Computed values

ordered CdS0.5Se0.5 in P-4m2, no. 115, +1% uniaxial strain along [100] by HSE06@PBE -> theoretical band gap 1.49 eV
BaSrHf2O6 in P4/mmm, no. 123, +1% biaxial strain in the (001) plane by HSE06@PBE -> theoretical band gap 5.32 eV